DFT results

Co2Pt2Cu5 in Imm2, orthorhombic by r2SCAN → ρ 12.27 g/cc, average nearest-neighbor distance 2.510 angstrom, cell length a 3.686 angstrom, lattice parameter b 7.817 angstrom, lattice parameter c 7.760 angstrom, average distance between Co and its 12 nearest neighbours 2.588 angstrom
NbW2Se6 in Cm, monoclinic by r2SCAN+D3(BJ) → ρ 8.265 g/cc, average nearest-neighbor distance 2.537 angstrom, cell length a 12.94 angstrom, lattice parameter b 3.357 angstrom, lattice parameter c 10.07 angstrom, lattice angle β of the conventional cell 120.9 deg
Hf4Ta4Ga3Si in P2 by r2SCAN → ρ 13.06 g/cc, average nearest-neighbor distance 2.676 angstrom, cell length a 5.147 angstrom, lattice parameter b 6.432 angstrom, lattice parameter c 6.433 angstrom, lattice angle β of the conventional cell 90.15 deg
Cs3RbLi4Si2O8 in P1, triclinic by r2SCAN → ρ 4.175 g/cc, average nearest-neighbor distance 1.994 angstrom, cell length a 5.549 angstrom, lattice parameter b 5.756 angstrom, lattice parameter c 9.026 angstrom, average distance between Rb and its 5 nearest neighbours 2.973 angstrom
CsPdC2N2Br in I4/mmm, tetragonal by r2SCAN → ρ 3.527 g/cc, average nearest-neighbor distance 1.939 angstrom, cell length a 7.213 angstrom, lattice parameter c 13.44 angstrom, average distance between Pd and its 4 nearest neighbours 1.969 angstrom
Ir4YBiO12 in C2/m, monoclinic by r2SCAN → ρ 9.237 g/cc, average nearest-neighbor distance 2.016 angstrom, cell length a 10.85 angstrom, lattice parameter b 9.079 angstrom, lattice parameter c 5.242 angstrom, lattice angle β of the conventional cell 118.8 deg
Rb2TlTb3S6 in C2/m by PBEsol → ρ 5.533 g/cc, average nearest-neighbor distance 2.862 angstrom, cell length a 6.957 angstrom, lattice parameter b 12.05 angstrom, lattice parameter c 7.831 angstrom, lattice angle β of the conventional cell 107.2 deg
Ta6InSn in Pm-3, cubic by r2SCAN → ρ 14.74 g/cc, average nearest-neighbor distance 2.724 angstrom, cell length a 5.297 angstrom, average distance between Sn and its 12 nearest neighbours 2.960 angstrom, average distance between In and its 12 nearest neighbours 2.962 angstrom
Fe3CoB2 in Fmm2 by r2SCAN → ρ 7.630 g/cc, average nearest-neighbor distance 2.140 angstrom, cell length a 4.192 angstrom, lattice parameter b 7.175 angstrom, lattice parameter c 7.181 angstrom, average distance between Fe and its 15 nearest neighbours 2.490 angstrom
Sr4Cu4SOSe2F4 in I4mm, tetragonal by HSE06 → ρ 5.399 g/cc, average nearest-neighbor distance 2.386 angstrom, cell length a 5.605 angstrom, lattice parameter c 17.36 angstrom, average distance between S and its 4 nearest neighbours 2.434 angstrom, average distance between O and its 4 nearest neighbours 2.203 angstrom
AgHg2InSe2S2 in Fmm2, orthorhombic by r2SCAN → ρ 6.495 g/cc, average nearest-neighbor distance 2.551 angstrom, cell length a 8.525 angstrom, lattice parameter b 8.537 angstrom, lattice parameter c 11.89 angstrom, average distance between S and its 4 nearest neighbours 2.553 angstrom
ordered Si2.5Ge0.5C2 in Imm2, orthorhombic by r2SCAN → ρ 3.637 g/cc, average nearest-neighbor distance 1.943 angstrom, cell length a 3.159 angstrom, lattice parameter b 16.44 angstrom, lattice parameter c 4.592 angstrom, average distance between Ge and its 2 nearest neighbours 2.271 angstrom